Calculations on B on C's site next to a vacancy of C in C (Fd-3m) (net spin 1 μB at charge 0 and 2 μB at charge -1) with DFT (r2SCAN) (remark: such values missed their lab check) yield an E_rel (q = 0, from the q = -1 geometry) of 0.14 eV, a S (q = 0, from the q = -1 geometry) of 2.0, an effective phonon frequency ħΩ for charge state 0 in the 0/-1 configuration coordinate diagram of 69 meV, an E_rel (q = -1, from the q = 0 geometry) of 0.14 eV, a S (q = -1, from the q = 0 geometry) of 2.0 and an effective phonon frequency ħΩ for charge state -1 in the 0/-1 configuration coordinate diagram of 69 meV. Calculations on V solute atom at the [1-10]-axis Σ3 symmetric tilt CSL boundary on the (112) plane of bcc Mo (one impurity atom per 0.73 nm²) with DFT (r2SCAN) (remark: this method missed its lab check) yield an energy change on moving the solute from a substitutional site in bulk Mo to the most stable segregation site of 0.11 eV. Calculations on a single palladium adatom at a close-packed step of Ag(100) with transition-state theory on r2SCAN+rVV10 (remark: this method missed its lab check on barriers; the prefactor is assumed, and may be tenfold off) yield an exchange rate per path for step descent at 25 °C of 190000 s⁻¹, an exchange rate per path for step descent at 100 °C of 5.3e+06 s⁻¹, an exchange rate per path for step descent at 250 °C of 2.3e+08 s⁻¹ and an exchange rate per path for step descent at 400 °C of 1.9e+09 s⁻¹. Calculations on one Co adatom on strained Au(111) (ε_xx = ε_yy = +1.5%) with transition-state theory on RPBE with r2SCAN+rVV10's prefactor (remark: not checked against measurements) yield a site-to-site jump frequency per path along the easiest direction at 25 °C of 1.5e+11 s⁻¹. Calculations on the band of the rock of CH2 bonded to C and Ru (mixed with the skeletal bend at CH bonded to two C, Pt and Ru; Ru-C stretch of CH bonded to two C, Pt and Ru; the lower in wavenumber of 2 such; one mode per cell) at the reacting site after the step Pt(MeCp)Me3 → C9H15Pt* + H* (Pt(MeCp)Me3 dissociates at a C-H bond of the ring's methyl) on bare Ru(0001) surface (supercell cross-section 1.0 nm²) with r2SCAN+rVV10 (remark: such values missed their lab check in r2SCAN+rVV10; the product may have lower forms) yield a harmonic normal-mode frequency of 322 1/cm and a harmonic frequency ω of the deuterated analog (D for H) of 278 1/cm. With r2SCAN on r2SCAN+rVV10 geometries, we obtain for a surface C atom (bonded to 3 H, and to F of the adsorbate; 3.1 Å above the adsorbate-free surface's top heavy atom) beside reacted XeF2 (split into Xe (with no bond to the surface), CH3F (with CH3 from the slab, with no bond to the surface) and F (on Si)) on fully CH3-functionalized Si(111), one CH3 per top-layer atom (at a coverage of 0.87/nm²) (remark: other products may be lower; less sure, as electrons probably drifted into a level that the hole pulls down) a Bader charge on C in the core-hole state, including the charge of the hole of -0.47 e. Calculations on a pair made of a hydrogen interstitial defect and arsenic incorporated on the nitrogen sublattice (H_i–As_N) in wurtzite gallium nitride (P6_3mc) (charge 0, spin 1/2, about Cs symmetry, nucleus: N with 4 Ga at 1.90 to 1.96 Å, 1.96 Å from the atom with the most spin, mean of 2 alike) with r2SCAN on HSE06 geometries (remark: this charge is never the stable one) yield a ∫(ρ↑ − ρ↓) dV over the atom's Voronoi cell of 0.068 electrons. Calculations on the reaction PH2* + H* → PH* + H2(g) (elimination from an adsorbed fragment; the group's H leaves with the other site's H) at neighbouring atoms of two dimers in one row (Ge-PH2 and Ge-H) on 2×1-reconstructed Ge(001), otherwise H-terminated (periodic surface cell, 2.56 nm²) with rev-vdW-DF2//r2SCAN+rVV10 (remark: not checked against measurements) yield a reaction energy to the separated products at the best site found of 1.05 eV. Calculations on the gas-phase dissociative electron attachment e⁻ + ZrCl4(NCMe) → ZrCl3(NCMe) + Cl⁻ (NCMe: acetonitrile) with PBE0-D3(BJ)//ωB97X-D3(BJ) (remark: not checked against measurements) yield a 0 K thermochemical limit for the reaction of 0.79 eV. With r2SCAN+rVV10, we obtain for single Sc atom on free-standing monolayer 1H-MoSe2 with a V_MoSe3 vacancy complex (one Mo and three neighbouring Se, cut from the upper face) (landing site for approach from below) (remark: this method missed its lab check) a h above the central plane of the sheet of -1.24 angstrom. With DFT (r2SCAN), we obtain for an ordered alloy with Co on 1 of 8 Ti sites in TiN (Fm-3m) (neutral Ti7CoN8 cell of symmetry Fm-3m) a mean a-axis lattice parameter in terms of the host cell of 4.226 angstrom and a local magnetic moment on Co of 2.11 Bohr magnetons. Calculations on AlF2(H2O)-NHAl(OH)2(H2O) in water (reactant state, dash marks the bond to be attacked) with B3LYP-D4/C-PCM yield a length of the Al–N bond to the leaving group of 1.907 angstrom. Calculations on a pair made of phosphorus incorporated on the silicon sublattice and nitrogen incorporated on the oxygen sublattice (PSi–NO) in zircon (ZrSiO4) (defect charge +1, Cs point symmetry) with PBEsol at r2SCAN's lattice yield a ⟨d(P–O)⟩ over 3 O neighbors of the defect P of 1.551 angstrom and a d(N–P) at the defect of 1.625 angstrom. With optB86b-vdW, we obtain for MoSSe bilayer halfway between AbA BcB and AbA CaC stacking, lower layer S-Mo-Se and upper layer Se-Mo-S from the bottom (at 8 GPa vertical pressure, sites listed from the bottom up, capitals for anions) (remark: not checked against measurements; sensitive to the choice of valence shells) a GSFE (enthalpy) w.r.t. AbA BcB stacking of 61.91 meV per unit cell and a vertical separation between the closest atomic planes of neighboring layers of 2.798 angstrom. With r2SCAN+rVV10 on rev-vdW-DF2 geometries, we obtain for an ordered monolayer of the thiol C6HF5S (R-SH → RS* + H*, R = pentafluorophenyl, H* on a surface anion) on clean (001) surface of monoclinic WO3 (remark: not checked against measurements; a small difference, which magnifies errors; at one density or more, protons moved, so the layer isn't quite the equation's product) a reaction energy ΔE_r per molecule inserted into the monolayer (from 1.84 to 3.69 molecules/nm², negative if downhill) of -1.1 eV. Calculations on cobalt incorporated on the tin sublattice (CoSn) in rutile tin dioxide (P4_2/mnm) (μ_tot(q = 0) = 1 μB, μ_tot(q = -1) = 2 μB, q = -1 in a metastable atomic configuration) with hybrid DFT (HSE06) (remark: a lower electronic state was found) yield an offset ΔQ of the potential energy curve minima for charge states 0 and -1 of 1.61 amu^½ Å and a ΔR_max between charge states 0 and -1 of 0.15 angstrom.